DFT results

crystal; symmetry; system; theory; remark; result
La8Sb5S3; R-3m, #166; -; r²SCAN+D3(BJ)-ATM; -; ΔE_f -1.86 eV atom⁻¹
Ba2TlPCl2; P-6m2, #187; (11-20) surface, slab thickness = 6.7 Å; r2SCAN; -; E_vac − E_CBM 2.41 eV
CoPtCu; I4mm, #107; (1 0 0) surface, slab thickness = 5.3 Å; PBEsol; -; net magnetization 0.74 μB per atom
NiIr2Si2; C2/m; -; HISS; -; average DOS within approximately ±0.4 eV of the Fermi level 0.339 states/eV per atom
YRh2B2C; I4/mmm, #139; (1 0 0) surface, slab thickness = 9.4 Å; r2SCAN; -; average DOS within approximately ±0.2 eV of the Fermi level 0.275 states/eV per atom
Ca2Pd3AgSb4; C222; -; r2SCAN; -; "a-axis lattice constant 6.387 Å; b 6.396 Å; unit-cell parameter c 11.30 Å"
NbRhAu; I4mm, #107; (1 0 0) surface, slab thickness = 8.4 Å; PBEsol; -; surface energy per unit area 2.54 J/m2
Ni3AuIn8; Ibam, #72; -; PBEsol; -; atomic volume 18.9 Å³ per atom
W5Mo; P4/mmm, #123; -; PBEsol; -; average DOS within approximately ±0.4 eV of the Fermi level 0.500 states/eV per atom
NiAl12; Im-3, #204; (0 0 1) surface, slab thickness = 7.5 Å; MGGAC; -; work function Φ 4.06 eV
Fe5Co4; I4/mmm; (110) surface, 11.9 Å film; r2SCAN; -; surface energy per unit area 2.59 J/m2
Ba2Ag3GaAl4; C222; La substituting for Ba, 1 in 6; PBEsol; -; average DOS within approximately ±0.4 eV of the Fermi level 0.557 states/eV per atom
CaAl2Si2-type BaMg2As2; P-3m1, #164; (11-20) surface, slab thickness = 8.9 Å; r²SCAN+rVV10; -; E_vac − E_CBM 2.54 eV
Y2Pd6Sb3; P-62m, #189; -; MACE-MPA-0 (machine-learned potential); -; "elastic tensor component C44 24.48 GPa; ν_H 0.393; speed of sound (longitudinal, polycrystalline) 3.409 km s⁻¹; transverse elastic wave velocity in the polycrystal 1.431 km s⁻¹; Debye temperature Θ_D from the average sound velocity 175.3 K"
Ta2Nb6AsP7; Pm, #6; neutral Ta_Nb (site 2 of 6), 32-atom simulation cell, with respect to the elemental phases; SevenNet-0 (machine-learned potential); -; formation enthalpy 0.13 eV
NbVC; C2/m, #12; (0 1 0) surface, slab thickness = 4.5 Å; r2SCAN; -; average DOS within approximately ±0.2 eV of the Fermi level 0.670 states/eV per atom
Pd2Ge3; Pnma, #62; -; rVV10; -; average DOS within approximately ±0.4 eV of the Fermi level 0.261 states/eV per atom
MgAg2GeSe4; I-4, #82; (1 0 0) surface, slab thickness = 5.9 Å; HISS; -; E_vac − E_CBM 3.46 eV
Zr3AlN; Cmcm; -; r2SCAN; -; ΔE_f -1.11 eV atom⁻¹
TiPdCuIn; F-43m; (110) surface, 8.9 Å film; HSE06; -; work function Φ 4.31 eV
ordered Sn0.5Ge1.5C; P3m1, #156; neutral Ge_i, calculated in a cell of 24 atoms; r2SCAN; -; average DOS within approximately ±0.4 eV of the Fermi level 0.136 states/eV per atom
WNi2; P6/mmm, #191; (10-10) surface, slab thickness = 14.0 Å; HISS; -; theoretical VBM–CBM gap 0.00 eV
AuAg3In; R3m, #160; (11-20) surface, slab thickness = 10.4 Å; r²SCAN+SOC; -; work function Φ 4.19 eV
IrWO4; I41md, #109; -; OFR2; -; average DOS within approximately ±0.4 eV of the Fermi level 0.460 states/eV per atom
NbIr2Rh; P4/mmm, #123; Mo_Nb, substitution level 1/8; PET-OMAD-S (machine-learned potential); -; energy of substitution 1.30 eV
O1-NiO2; P-3m1, #164; Zn_Ni, 5.56% Zn doping; r²SCAN+rVV10; -; "net spin magnetization integrated over the cell 2 Bohr magnetons; max. atomic spin moment m_s 0.285 Bohr magnetons"
RhCo2Al4; R-3m, #166; (10-11) surface, slab thickness = 10.4 Å; HSE12; doubtful: it includes the strain energy of another functional's geometry; surface energy per unit area 0.68 J/m2
Mo; -; Ag_Mo, substitution level 1/32; MS1; doubtful: it includes the strain energy of another functional's geometry; energy of substitution 1.70 eV
Mo3Co2NiSi3; P3m1, #156; -; PBEsol; -; "average DOS within approximately ±0.2 eV of the Fermi level 0.622 states/eV per atom; Hill-averaged shear modulus G_H 34.00 GPa; modulus of elasticity (Hill average) 96.69 GPa; elastic tensor component C11 249.4 GPa; elastic tensor component C12 197.4 GPa; elastic tensor component C13 165.0 GPa"
PdF4; Fdd2, #43; (1 0 0) surface, slab thickness = 13.8 Å; r2SCAN; -; E_vac − E_CBM 8.79 eV
Ba3Cu2O5; -; (010)-oriented slab, thickness ≈ 8 Å, indices referred to the ordered cell, Ca substituted for the outermost Ba; r2SCAN; -; net magnetization 0.10 μB per atom
H2InAsO5; P-1, #2; Zn_In, substitution level 1/4; LDA; doubtful: it includes the strain energy of another functional's geometry; energy of substitution 2.60 eV